Simulation summary

compound & symmetry & case & functional & remark & result & experiment \\
\hline
hcp magnesium & No. 194 & under biaxial strain of +3% in the (0001) plane, other dimensions fixed & PBEsol & - & lowest optical phonon at the zone centre (negative if imaginary) 124.5 cm⁻¹ & - \\
Cu$_2$Ba$_2$STeF$_2$ & No. 99 & - & HSE06 & - & calculated band gap 2.38 eV & - \\
diplatinum silicide & No. 189 & sheared by +3% between the [1$\bar{1}$00] and [11$\bar{2}$0] axes & PBEsol & - & density of states within about 0.2 eV of the Fermi level 0.202 states/eV per atom; energy relative to the unstrained cell 0.989 meV/atom; shear stress 0.718 GPa & - \\
Pb$_2$ZnBa & No. 139 & +1.5% [110] uniaxial strain & SOGGA11 & - & volume 30.7 Å³ per atom & - \\
AgCu4S4 & P-3m1 & - & PET-OMat-S (machine-learned potential) & - & volume 17.2 Å³ per atom & - \\
PtW$_8$ & No. 139 & - & PBEsol & - & energy of formation 0.10 eV per atom & - \\
TaNb6 & I4/mmm & +2.4% biaxial strain in the (001) plane & HSE06 & - & volume 18.2 Å³ per atom & - \\
AlSbSe & P21/m & - & HSE06+D3 & - & calculated smallest direct gap 2.278 eV; shear modulus (Hill average) 9.99 GPa; Young's modulus (Hill average) 24.55 GPa; Poisson's ratio (Hill average) 0.229 & - \\
SbSeI & Pnma & +0.75% biaxial strain in the (001) plane & PET-MAD-S 1.6+D3(BJ) (machine-learned potential) & - & energy relative to the unstrained cell 0.400 meV/atom; mean in-plane stress, positive in tension 0.262 GPa & - \\
fluorite-type tin dioxide & - & - & TM & doubtful: it includes the strain energy of another functional's geometry & energy of formation -1.65 eV per atom & SnO2 (rutile, P42/mnm): formation enthalpy = -138.8 kcal/mol \\
Sn$_2$La$_4$O & No. 139 & - & PBEsol & - & volume 28.6 Å³ per atom & - \\
Ti$_2$Pb$_3$O$_5$F$_4$ & No. 139 & at 8 gigapascals & r2SCAN & - & mean electron mass 0.65 electron masses & - \\